Computed values

In-doped Ge (Fd-3m, 6.8×10²⁰ cm⁻³, 1.56 at.% substitutional In), periodically repeated neutral dopants, lattice constants fixed at the undoped r2SCAN values, no SOC, L-point conduction band edge / HSE06 on r2SCAN geometries (remark: not checked against measurements) / Fermi level below the valence band edge (undoped host with as many holes in jellium) 0.326 eV
B-doped Si (Fd-3m, 9.2×10²⁰ cm⁻³, 1.85 at.% substitutional B), regularly spaced neutral dopants, constrained to the pristine r2SCAN cell, no SO coupling / LAK on r2SCAN geometries (remark: not checked against measurements) / Fermi level below the valence band edge (undoped host with as many holes in rigid bands) 0.283 eV / density of states at the Fermi level (undoped host with as many holes in rigid bands) 5.2e+21 per eV per cm³